Calculations on monoclinic hafnium niobium platinum silicide (HfNb3Pt4Si4) (Pm, #6) with r²SCAN yield a volume of 15.4 Å³/atom.
Calculations on MnRh2Al4 (P4/mmm) with r²SCAN yield an average DOS within approximately ±0.4 eV of the Fermi level of 0.371 states/eV per atom, a G_Hill of 61.88 GPa, an aggregate Young's modulus Y (VRH) of 161.4 GPa, a C11 of 252.6 GPa, a C12 of 29.23 GPa and a C13 of 116.7 GPa.
Calculations on rhombohedral intermetallic Ca2TiRh3 (R-3m, #166) (+3.6% (11-20) biaxial strain) with PET-MAD-S 1.6 (machine-learned potential) yield a volume of 19.0 Å³/atom.
Calculations on rhombohedral lithium lutetium iron oxide (LiLu2FeO6) (R-3, #148) (120° spin spiral) with GGA-PBEsol yield a net magnetization of 0.00 Bohr magnetons per atom.